[r²SCAN] BaSrPb2Se4 (space group P2/m): computed smallest direct gap = 1.862 eV
[r2SCAN0] cesium copper tribromide (space group #139) (remark: doubtful): computed smallest direct gap = 1.287 eV
[HSE06+D3(BJ)] C8H9NSe (space group P-1), +1.5% biaxial strain in the (001) plane, other dimensions held: computed smallest direct gap = 2.988 eV
[HSE] Ba2Ag2HfS5 (space group #12): computed smallest direct gap = 1.623 eV
[HSE] Rb2InBiCl6 (space group #146): computed smallest direct gap = 2.979 eV
[HSE] Bi4SSeTe4 (space group #160), [11-20] axis strained uniaxially by -1%: computed smallest direct gap = 0.506 eV
[HSE] Ga5InP4Sb2 (space group #25): computed smallest direct gap = 1.019 eV
[HSE] Zn5SeTe4 (space group #8), [001] axis strained uniaxially by +3%: computed smallest direct gap = 1.934 eV
[r²SCAN] wurtzite beryllium oxide (space group #186), shear strain of +5.4% between the [11-20] and [1-100] directions: computed smallest direct gap = 8.375 eV; vs experiment: unstrained BeO (P63mc): band gap 10.59 eV (ground-state structure, not zinc-blende)
[HSE] CsHgInF6 (space group #149): computed smallest direct gap = 5.036 eV
[r²SCAN] wolframite-type InVO4 (space group P2/c), +1% biaxial strain in the (100) plane: computed smallest direct gap = 1.926 eV
[HSE] MgLi2SiTe4 (space group #121): computed smallest direct gap = 2.327 eV